{"formula": "K2CsBr3", "sg": "#71", "case": "neutral Cs-on-K antisite (Cs_K), supercell size: 30 atoms, reference: pure elements", "xc": "GGA-PBEsol", "E_form [eV]": -0.06}
{"formula": "Ga3Al2As5", "sg": "Cm", "case": "P substituting for As (site 1 of 5), 1 in 15", "xc": "r²SCAN", "length of lattice vector a [angstrom]": 6.930, "b [angstrom]": 4.002, "lattice parameter c [angstrom]": 16.48, "average bond length at the dopant site (4 nearest neighbors) [angstrom]": 2.385, "volume change per atom [%]": -0.786}
{"formula": "Nb10Ti", "sg": "#12", "case": "(001)-oriented surface, film 12.3 angstroms in thickness", "xc": "r²SCAN", "WF [eV]": 3.67}
{"formula": "NbGeAs", "sg": "#129", "case": "(100)-oriented surface, film 7.1 angstroms in thickness", "xc": "r²SCAN+D3(BJ)", "average DOS within approximately ±0.2 eV of the Fermi level [states/eV per atom]": 0.580}
{"formula": "Ag4Au", "sg": "#87", "xc": "PET-MAD-S 1.6 (machine-learned potential)", "bulk modulus K [GPa]": 92}
{"formula": "Ti2PBi", "sg": "#194", "case": "(11-20)-oriented surface, film 9.1 angstroms in thickness", "xc": "PET-MAD-S 1.6 (machine-learned potential)", "specific surface energy [J m-2]": 1.53}
{"formula": "Al2GaP2As", "sg": "#8", "case": "neutral Ga self-interstitial (Ga_i), supercell size: 36 atoms, reference: pure elements", "xc": "r²SCAN", "E_form [eV]": 3.84}
{"formula": "BiScTe3", "case": "free-standing 2D crystal", "xc": "LDA", "remark": "doubtful", "VBM depth below vacuum [eV]": 6.04}
{"formula": "Ta3ZrC4", "sg": "#139", "case": "neutral missing Ta atom (v_Ta) (site 1 of 2), supercell size: 40 atoms, reference: pure elements", "xc": "WC", "remark": "doubtful: it includes the strain energy of another functional's geometry", "E_form [eV]": 5.37}
{"formula": "Au3InBi2", "sg": "Cmcm", "xc": "r²SCAN", "length of lattice vector a [angstrom]": 13.65, "b [angstrom]": 7.778, "lattice parameter c [angstrom]": 5.578, "theoretical density [g/cm^3]": 12.60, "mean nearest-neighbor separation [angstrom]": 2.858, "avg. distance from Bi to its 6 NNs [angstrom]": 3.009}
{"formula": "SnGa3Co4", "sg": "#166", "xc": "r²SCAN+rVV10", "average DOS within approximately ±0.4 eV of the Fermi level [states/eV per atom]": 0.402, "electron spin polarization in an energy window around EF [%]": 11.07, "largest single-site spin moment (m_max) [μ_B]": 0.826}
{"formula": "TaSi3C4", "sg": "#38", "xc": "r²SCAN+SOC", "average DOS within approximately ±0.4 eV of the Fermi level [states/eV per atom]": 0.244}